First-principles data

We ran rev-vdW-DF2 on TiWS2Se2 (P-3m1) and found that its incompressibility is 50 GPa.
We ran AM05 on Zr7Te (zirconium telluride) (Fm-3m) and found that its N(E) within ~0.2 eV of EF is 1.165 states/eV per atom.